First-principles data

Q: What does r²SCAN on HSE06 geometries give for the Y_Al–N_i complex in aluminum nitride (AlN) (charge +1, spin 1, about C1 symmetry, nucleus: Al with 4 N at 1.81 to 1.86 Å, 1.81 Å from the atom with the most spin) (remark: the isotropic part lacks core polarization)?
A: The a_iso(²⁷Al) is 8.54 MHz and the ²⁷Al anisotropic hyperfine constant b (A∥ = a + 2b) is 3.74 MHz.